Calculated properties

1. FeB (iron monoboride), (001)-cut slab, around 8 angstroms thick, outermost iron swapped out for manganese: DFT (PBEsol) nearest-neighbor distance averaged over all atoms 1.916 angstrom, vertical distance between the top and bottom atoms 6.950 angstrom, dNN between a substituted site and the rest of the film 2.095 angstrom
2. hexagonal NaLiBa2As2 (space group P-62m, hexagonal), Sb at the As position (next to 6 Ba and 3 Na), 1 out of 12: DFT (PBE) unit-cell parameter a 8.077 angstrom, lattice parameter c 9.540 angstrom, mean dopant-site bond length (CN = 9) 3.416 angstrom, lattice volume change on a per-atom basis 1.550 %
3. triclinic Sn2S2SeTe (space group P1, triclinic), Br at the S position (site 4 of 4), 1 out of 8: r²SCAN+D3(BJ) unit-cell parameter a 3.850 angstrom, b 6.650 angstrom, lattice parameter c 13.25 angstrom, mean dopant-site bond length (CN = 3) 2.938 angstrom, lattice volume change on a per-atom basis 2.834 %
4. tetragonal ordered Ta0.5Nb0.5Ru(110) surface (space group P4/mmm, tetragonal), 6.5 Å thick: DFT (PBE) E_vac − EF 4.55 eV
5. PdBiSb (space group P-1): PET-OMat-S (machine-learned potential) compression modulus 55 GPa
6. β-quartz-type beryllium difluoride(10-11) surface, 13.3 Å thick: r2SCAN meta-GGA computed band-gap energy 6.96 eV
7. monoclinic MnFe2Co2 (space group C2/m, monoclinic): PET-OMat-S (machine-learned potential) (remark: without LO-TO splitting) top zone-centre optical mode 297 cm^-1
8. monoclinic YIn2GaN4(010) surface (space group Cm, monoclinic), 8.9 Å thick: HSE06@PBE computed band-gap energy 1.57 eV